Q: What does r2SCAN give for ordered V2CoNiSi1.5Ge0.5 in Fmm2, No. 42?
A: The largest spin moment on one atom is 0.787 μB.